{"formula": "Cs2P2S6", "sg": "Immm", "xc": "r2SCAN+rVV10", "F_vib(50 K) [meV/atom]": 42, "F_vib(100 K) [meV/atom]": 36, "F_vib(200 K) [meV/atom]": 15, "F_vib(298 K) [meV/atom]": -15, "F_vib(600 K) [meV/atom]": -149, "F_vib(1000 K) [meV/atom]": -383}
{"formula": "CuC10N4H4S4Cl2", "sg": "P-1", "xc": "r2SCAN+rVV10", "F_vib(50 K) [meV/atom]": 146, "F_vib(100 K) [meV/atom]": 144, "F_vib(200 K) [meV/atom]": 136, "F_vib(298 K) [meV/atom]": 123, "F_vib(600 K) [meV/atom]": 58, "F_vib(1000 K) [meV/atom]": -72}
{"formula": "Y2IrO6", "sg": "P21/c", "xc": "DFT (r2SCAN)", "F_vib(50 K) [meV/atom]": 64, "F_vib(100 K) [meV/atom]": 63, "F_vib(200 K) [meV/atom]": 53, "F_vib(298 K) [meV/atom]": 35, "F_vib(600 K) [meV/atom]": -54, "F_vib(1000 K) [meV/atom]": -228}
{"formula": "hcp Ru", "sg": "P63/mmc", "xc": "DFT (r2SCAN)", "F_vib(50 K) [meV/atom]": 37, "F_vib(100 K) [meV/atom]": 35, "F_vib(200 K) [meV/atom]": 22, "F_vib(298 K) [meV/atom]": -2, "F_vib(600 K) [meV/atom]": -117, "F_vib(1000 K) [meV/atom]": -329}
{"formula": "InNbO4", "sg": "C2/m", "xc": "DFT (r2SCAN)", "F_vib(50 K) [meV/atom]": 67, "F_vib(100 K) [meV/atom]": 65, "F_vib(200 K) [meV/atom]": 56, "F_vib(298 K) [meV/atom]": 39, "F_vib(600 K) [meV/atom]": -49, "F_vib(1000 K) [meV/atom]": -222}
{"formula": "orthorhombic CuS", "xc": "DFT (r2SCAN)", "F_vib(50 K) [meV/atom]": 37, "F_vib(100 K) [meV/atom]": 32, "F_vib(200 K) [meV/atom]": 14, "F_vib(298 K) [meV/atom]": -15, "F_vib(600 K) [meV/atom]": -145, "F_vib(1000 K) [meV/atom]": -376}
{"formula": "KErO2", "sg": "R-3m", "xc": "DFT (r2SCAN)", "F_vib(50 K) [meV/atom]": 48, "F_vib(100 K) [meV/atom]": 46, "F_vib(200 K) [meV/atom]": 33, "F_vib(298 K) [meV/atom]": 12, "F_vib(600 K) [meV/atom]": -95, "F_vib(1000 K) [meV/atom]": -293}
{"formula": "Ba3Ge6O12N2", "sg": "P-3", "xc": "DFT (r2SCAN)", "F_vib(50 K) [meV/atom]": 69, "F_vib(100 K) [meV/atom]": 66, "F_vib(200 K) [meV/atom]": 54, "F_vib(298 K) [meV/atom]": 35, "F_vib(600 K) [meV/atom]": -61, "F_vib(1000 K) [meV/atom]": -242}
{"formula": "Mn3PS8", "sg": "R-3m", "xc": "r2SCAN+rVV10", "F_vib(50 K) [meV/atom]": 49, "F_vib(100 K) [meV/atom]": 47, "F_vib(200 K) [meV/atom]": 37, "F_vib(298 K) [meV/atom]": 18, "F_vib(600 K) [meV/atom]": -81, "F_vib(1000 K) [meV/atom]": -271}
{"formula": "CuInMo2O8", "sg": "C2/c", "xc": "DFT (r2SCAN)", "F_vib(50 K) [meV/atom]": 68, "F_vib(100 K) [meV/atom]": 66, "F_vib(200 K) [meV/atom]": 57, "F_vib(298 K) [meV/atom]": 40, "F_vib(600 K) [meV/atom]": -47, "F_vib(1000 K) [meV/atom]": -217}
{"formula": "SrSnTeO6", "sg": "P312", "xc": "DFT (r2SCAN)", "F_vib(50 K) [meV/atom]": 69, "F_vib(100 K) [meV/atom]": 67, "F_vib(200 K) [meV/atom]": 58, "F_vib(298 K) [meV/atom]": 41, "F_vib(600 K) [meV/atom]": -45, "F_vib(1000 K) [meV/atom]": -213}
{"formula": "La2ZnTi2O8", "sg": "P-4m2", "xc": "DFT (r2SCAN)", "F_vib(50 K) [meV/atom]": 62, "F_vib(100 K) [meV/atom]": 60, "F_vib(200 K) [meV/atom]": 50, "F_vib(298 K) [meV/atom]": 33, "F_vib(600 K) [meV/atom]": -58, "F_vib(1000 K) [meV/atom]": -235}